{"formula": "SiO2", "sg": "P2_1, monoclinic", "case": "(100)-oriented surface, 8.7 Å thick film", "xc": "RPBE", "remark": "doubtful: it includes the strain energy of another functional's geometry", "surface energy per unit area [J/m²]": 1.1, "measured": "SiO2 (phase not stated): mean surface energy 0.287 J/m² (surface free energy in vacuo)"}
{"formula": "HfZr2N3", "sg": "Immm, orthorhombic", "case": "(010)-oriented surface, 4.5 Å thick film", "xc": "MACE-MPA-0 (machine-learned potential)", "surface energy per unit area [J/m²]": 1.4}
{"formula": "ordered Si0.5Ge0.5O2", "sg": "Cmmm, orthorhombic", "case": "(010)-oriented surface, 12.4 Å thick film", "xc": "PET-OMAD-S (machine-learned potential)", "surface energy per unit area [J/m²]": 1.1}
{"formula": "TiSnO4", "sg": "I-4m2, tetragonal", "case": "(100)-oriented surface, 3.9 Å thick film", "xc": "DFT-PBE", "surface energy per unit area [J/m²]": 0.5}
{"formula": "PbCrO4", "sg": "Cmmm", "case": "(010) surface, 13.4 Å film", "xc": "DFT-PBEsol", "surface energy per unit area [J/m²]": 0.5}
{"formula": "wurtzite MgTe", "case": "(11-20)-oriented surface, 20.5 Å thick film", "xc": "DFT-PBEsol", "surface energy per unit area [J/m²]": 0.3}
{"formula": "HfNb3Ti2C6", "sg": "C2/m, monoclinic", "case": "(100)-oriented surface, 6.6 Å thick film", "xc": "DFT (LDA)", "remark": "doubtful: it includes the strain energy of another functional's geometry", "surface energy per unit area [J/m²]": 2.0}
{"formula": "CoFe", "sg": "Pm-3m, cubic", "case": "(110)-oriented surface, 9.9 Å thick film", "xc": "DFT-PBEsol", "surface energy per unit area [J/m²]": 2.6}
{"formula": "BN", "sg": "F-43m", "case": "(110) surface, 11.5 Å film", "xc": "DFT-PBE", "surface energy per unit area [J/m²]": 2.8}
{"formula": "Zr2CSn MAX phase", "sg": "P63/mmc", "case": "(11-20) surface, 5.0 Å film", "xc": "DFT-PBEsol", "surface energy per unit area [J/m²]": 2.1}
{"formula": "MgReN2", "sg": "P63/mmc", "case": "(11-20) surface, 5.8 Å film", "xc": "MACE-MPA-0 (machine-learned potential)", "surface energy per unit area [J/m²]": 1.2}
{"formula": "InAlN2", "sg": "I-42d", "case": "(110) surface, 8.4 Å film", "xc": "SevenNet-0+D3(BJ) (machine-learned potential)", "surface energy per unit area [J/m²]": 2.0}
{"formula": "TiZrCN", "sg": "P4/mmm", "case": "(110) surface, 9.0 Å film", "xc": "SevenNet-0 (machine-learned potential)", "surface energy per unit area [J/m²]": 1.2}
{"formula": "WTiO4", "sg": "I-4m2, tetragonal", "case": "(100)-oriented surface, 3.9 Å thick film", "xc": "DFT (LDA)", "surface energy per unit area [J/m²]": 1.2}
{"formula": "TiPdGe", "sg": "P-62m, hexagonal", "case": "(10-10)-oriented surface, 3.8 Å thick film", "xc": "PET-OMat-S (machine-learned potential)", "surface energy per unit area [J/m²]": 1.5}
{"formula": "TiWAl6", "sg": "C2/m", "case": "(010) surface, 3.8 Å film", "xc": "MACE-MPA-0 (machine-learned potential)", "surface energy per unit area [J/m²]": 1.9}